Computed values

According to hybrid DFT (HSE06), SnGeSi in P3m1 ((0001) plane strained biaxially by -2%) has a theoretical smallest valence-to-conduction band gap at the same k-point of 0.299 eV, an E_strain of 10.23 meV per atom and a mean in-plane normal stress in the tension-positive convention of -3.315 GPa.
At the PET-OMat-S (machine-learned potential) level, LiTaIrAl in F-43m shows a V/N of 14.6 Å3/atom.